Calculated properties

## IrO$_2$ (P4$_2$/mnm), one He atom captured by the O monovacancy, He next to 5 O and 2 Ir
r²SCAN results
remark: not checked against measurements
binding energy of interstitial He to the vacancy (positive if they attract, without zero-point energy): 0.17 eV
binding energy of interstitial He to the vacancy (positive if they attract, with zero-point energy): 0.18 eV